{"formula": "wurtzite aluminium nitride", "case": "complex of zirconium at the aluminum position and zinc at the aluminum position, charge +1, spin 1/2, about Cs symmetry, nucleus: Al with 4 N at 1.87 to 1.90 Å, 1.9 Å from the atom with the most spin, mean of 2 alike", "xc": "HSE06", "remark": "the isotropic part lacks core polarization", "²⁷Al principal hyperfine constant Aii (smallest in magnitude) [MHz]": -22.1, "intermediate-magnitude principal component of A(²⁷Al) [MHz]": -24.7, "²⁷Al principal hyperfine constant Aii (largest in magnitude) [MHz]": -25.4}
{"formula": "interstitial Ti in amorphous Al₃O₃N", "case": "charge state q = +4, lowest-energy site per supercell, averaged over supercells", "xc": "r2SCAN", "remark": "this method missed its lab check; a learned potential made the glass", "nearest-neighbor distance of Ti [angstrom]": 1.83}
{"formula": "α-aluminium oxide", "sg": "#167", "case": "tantalum at the aluminum position, charge +1, spin 1/2, about C1 symmetry, nucleus: O with 3 Al at 1.85 to 1.99 Å and 1 Ta at 2.01 Å, 2.01 Å from the atom with the most spin", "xc": "r2SCAN on HSE06 geometries", "¹⁷O quadrupole coupling constant [MHz]": 2.56, "atomic spin population (Voronoi partitioning) [electrons]": 0.070}
{"formula": "AlGa₇As₈", "sg": "#216", "case": "carbon at the aluminum position, ordered alloy", "xc": "r2SCAN", "C–As nearest-neighbour bond length for charge +1 [angstrom]": 2.11, "displacement of C from the lattice site in charge state +1 [angstrom]": 0.01, "C–As nearest-neighbour bond length for charge 0 [angstrom]": 2.13, "displacement of C from the lattice site in charge state 0 [angstrom]": 0.01, "C–As nearest-neighbour bond length for charge -1 [angstrom]": 1.99, "displacement of C from the lattice site in charge state -1 [angstrom]": 1.08}
{"formula": "hexagonal lanthanum(III) oxide", "case": "complex of a lanthanum vacancy and nitrogen at the oxygen position, charge +4, at a 4-fold site of O, C1 symmetry, local vibrational mode: the 4th highest of 6", "xc": "r2SCAN", "remark": "its lab check passed, but had no case like this", "wave number within the harmonic approximation [1/cm]": 792, "harmonic LVM frequency (defect nitrogen as ¹⁵N instead of ¹⁴N) [1/cm]": 771}
{"formula": "a-InZnO (In:Zn = 5:1)", "case": "In atom (neighbours O at 2.04, 2.08, 2.32, 2.38 and 2.52 Å; H at 1.87 Å; nearest metal In at 3.09 Å; 1.87 Å from the defect) at interstitial H (charge -1; as H on metal; nearest metals In at 1.9 Å, In at 1.9 Å, In at 2.3 Å, In at 3.0 Å and Zn at 3.6 Å)", "xc": "HSE06 ΔSCF on r2SCAN geometries", "remark": "not checked against measurements; a learned potential made the glass; usually not the lowest form at this charge; without the cell's charged background, about 0.2 eV higher per unit of positive charge", "In 3d core-level binding energy shift relative to the In average in the defect-free film [eV]": -0.32}
{"formula": "thermal ALD of HfSi on Si-terminated HfSi(210) (axes b < c < a) from Hf(N(CH3)2)3Cp, then SiH3Cl", "case": "doses: 10 Pa for 2 s then 100 Pa for 10 s, with 5 s purges", "xc": "a mean-field microkinetic model on RPBE//rev-vdW-DF2 (worse than guessing on published processes)", "remark": "this model missed its lab check; the model has no sink for the precursor's carbon, so any that stays limits growth; no growth of HfSi; that may be false, as this functional puts deposition too far uphill", "net Hf GPC at 400 °C [atoms/nm²]": 0.00, "net Si GPC at 400 °C [atoms/nm²]": 0.00}
{"formula": "gas-phase abstraction TaH3Cp2 + NH2 → TaH2Cp2 + NH3", "xc": "ωB97M-V//ωB97X-D3(BJ)", "remark": "this method missed its lab check on activation energies; strong spin-orbit coupling is left out", "enthalpy of activation at 298 K (doublet pathway, from separated reactants) [kJ mol⁻¹]": -10.3}
{"formula": "bare Pt(111) substrate", "case": "ordered monolayer of the phosphonic acid C8H19O3P (R-PO(OH)2 → RPO3H* + ½ H2, R = octyl), coverage 3.75 molecules nm⁻², 1 per surface cell", "xc": "BEEF-vdW on rev-vdW-DF2 geometries", "remark": "this kind of calculation missed its lab check; such changes were mostly too negative", "work function change upon coating [eV]": -1.62}
{"formula": "near-interface V_O, amorphous SiO₂ on 1L MoS₂", "case": "at a depth of 7.3 Å in amorphous SiO₂ from interface 2, 2-fold coordinated by Si", "xc": "HSE06+D3(BJ)", "remark": "one site in one model", "net spin moment of the cell at charge 0 [Bohr magnetons]": 0.00, "minimum Si–Si distance across the vacancy (q = 0) [angstrom]": 2.42}
{"formula": "homogeneous gas-phase silylation step Pt(CH₃)₂(CO)₂ + Si₂H₆ → Pt(SiH₃)(CH₃)(CO)₂ + SiH₃CH₃", "xc": "ωB97M-V//ωB97X-D3(BJ)", "remark": "not checked against measurements", "H(products) − H(reactants) at 298 K [kJ mol⁻¹]": -93.1, "reaction free energy ΔG at 100 °C and 1 bar [kJ mol⁻¹]": -91.4, "reaction free energy ΔG at 200 °C and 1 bar [kJ mol⁻¹]": -90.8, "reaction free energy ΔG at 300 °C and 1 bar [kJ mol⁻¹]": -90.1, "reaction free energy ΔG at 400 °C and 1 bar [kJ mol⁻¹]": -89.3}
{"formula": "amorphous mixed oxide of indium, gallium and zinc in the atomic proportions 2:1:1", "case": "In atom (bonded to 6 O at 2.10 to 2.36 Å), sample 8, generated by quenching, no defect introduced", "xc": "r2SCAN", "remark": "such values missed their lab check, which had only other elements; a learned potential made the glass", "¹¹⁵In NQCC (C_Q) [MHz]": 133, "EFG asymmetry parameter η": 0.76}
{"formula": "amorphous mixed oxide of indium, gallium and zinc in the atomic proportions 3:1:1", "case": "O atom (bonded to 2 In and 2 Zn at 1.97 to 2.14 Å), sample 6, generated by quenching, no defect introduced", "xc": "HSE06 on r2SCAN geometries", "remark": "such values missed their lab check; a learned potential made the glass", "NQCC C_Q for ¹⁷O [MHz]": 3.32}
{"formula": "a free-standing (10-10) film of 10 cation layers cut from α (corundum, R-3c) Ga2O3", "case": "indexed on a 5.0 × 5.0 × 13.4 Å cell, with 3 HF taken up on each face per 67 Å² cell", "xc": "r2SCAN+rVV10", "remark": "not checked against measurements", "cation layer 1–2 spacing (surface layer = 1, avg. of both sides) [angstrom]": 1.433, "cation layer 2–3 spacing (surface layer = 1, avg. of both sides) [angstrom]": 1.484, "cation layer 3–4 spacing (surface layer = 1, avg. of both sides) [angstrom]": 1.422, "cation layer 4–5 spacing (surface layer = 1, avg. of both sides) [angstrom]": 1.449, "cation layer 5–6 spacing (surface layer = 1, avg. of both sides) [angstrom]": 1.429}
{"formula": "amorphous mixed oxide of indium, gallium and zinc in the atomic proportions 1:1:2", "case": "Zn atom (bonded to 4 O; 3.94 Å from the defect) at an O vacancy (charge +2; the missing O was bonded to 4 Zn; nearest metals Zn at 2.2 Å, Zn at 2.5 Å, Zn at 2.6 Å, Ga at 3.3 Å and Ga at 3.6 Å)", "xc": "LAK on r2SCAN geometries", "remark": "such values missed their lab check; a learned potential made the glass; the sign means little, as η is near 1", "⁶⁷Zn NMR quadrupolar coupling parameter C_Q [MHz]": 21.1}
{"formula": "zinc-blende indium(III) phosphide", "case": "complex of a phosphorus vacancy and carbon at the phosphorus position, charge +2, atom: In with 1 C at 2.17 Å, 2 P at 2.55 Å and 1 In at 3.38 Å, 2.2 Å from the defect", "xc": "r2SCAN", "ground-state Bader charge of In [e]": 0.83, "In Bader charge variation ΔQ with respect to the perfect lattice [e]": 0.01}
{"formula": "TiN(111), with a full layer of O in the places of the next N, and H on one O in three", "case": "C atom (in C12H35HfN4; bonded to 3 H and C; one of 4 alike) of reacted Hf(NEtMe)4 (turned into C12H35HfN4 (with H3 from the slab, on O)), coverage 0.62 per nm²", "xc": "r2SCAN on r2SCAN+rVV10 geometries", "remark": "an idealized termination; other products may be lower", "ground-state Bader charge of C [e]": -0.03, "full span of initial-state C 1s XPS shifts within the set of like atoms (highest − lowest) [eV]": 0.48}
{"formula": "Rh-substituting Mg at the [001] symmetric tilt Σ5 (310) grain boundary in CsCl-type RhAl", "case": "solute on the Rh site 1.3 Å away from the interface plane, boundary area of 0.84 nm² per solute atom", "xc": "r2SCAN", "remark": "not checked against measurements", "ΔE_seg from a substitutional site in bulk RhAl (negative = attractive) [eV]": -1.66}
{"formula": "bare monoclinic HfO2(-111)", "case": "Cl atom (bonded to Hf of the surface) of reacted NbCl5 (split into Cl4Nb (on Hf and O) and Cl (on Hf)), coverage 0.76 per nm²", "xc": "PBEsol ΔSCF on r2SCAN+rVV10 geometries", "remark": "its lab check passed, but had no case like this; other products may be lower", "Cl 2p3/2 core-level binding energy (CLBE, from the surface's pre-adsorption vacuum level, aligned to one measured peak) [eV]": 202.74}
{"formula": "decomposition of WO₂Cl₂* to WOCl₂* + O* over silicon-terminated tetragonal WSi₂(112) with preadsorbed tungsten (18.5 atoms/nm²)", "case": "surface cell area 1.24 nm²", "xc": "optB88-vdW//rev-vdW-DF2", "remark": "the same calculation in rev-vdW-DF2 missed its lab check on clean surfaces' barriers; the barrier may be too high, as the path starts above the reactants' lowest state; the surface itself rearranges; the layer is metastable; only an estimate, as no saddle converged; further bonds break past the saddle", "TS energy vs. gas-phase reactant [eV]": -6.59}
{"formula": "iridium dioxide", "sg": "#136", "case": "interstitial magnesium", "xc": "optB86b-vdW on r2SCAN geometries", "remark": "not checked against measurements", "E_sol(Mg) vs. bulk Mg [eV]": -0.48}
{"formula": "rhombohedral LaAlO3", "sg": "R-3c", "case": "Co on Al's site, in its lowest form at each charge", "xc": "r2SCAN", "remark": "rough, as the host's stress is far from linear; not checked against measurements", "ΔV_rel (q = -1, EF = EV) [Å^3]": 8.7, "relaxation volume (charge state -1, electron reservoir at the CBM) [Å^3]": 9.6}
{"formula": "W diffusion along the Σ3(112)[1-10] symmetric tilt GB in fcc Rh", "xc": "RPBE", "remark": "the same calculation in r2SCAN missed its lab check", "W–V pair migration energy along [1-10] (Rh sites) [eV]": 1.34, "W–V pair migration energy along [11-1] (Rh sites) [eV]": 1.33, "tungsten interstitial or interstitialcy migration barrier in the [1-10] direction [eV]": 0.74, "tungsten interstitial or interstitialcy migration barrier in the [11-1] direction [eV]": 0.74}
{"formula": "C2H6 adsorbed on bare Ta(110)", "case": "coverage 0.81 per nm², intact", "xc": "RPBE", "remark": "the same calculation in r2SCAN+rVV10 missed its lab check", "adsorption energy E_ads (negative = exothermic) [eV]": -0.01}